According to HSE06-D3(BJ)//r2SCAN+rVV10, the etch step (*Si)(*SiH)2SiCl + HCl(g) → (*Si)(*SiH)SiCl2 + *SiH2 (HCl breaking the Si-Si chain bond) on Si(110):H (1 H per top Si) (1.25 nm² cell) (remark: not checked against measurements) has an adsorption energy before reaction (negative if bound) of -0.22 eV and a reaction energy (from the separated reactants to the product) of 0.83 eV.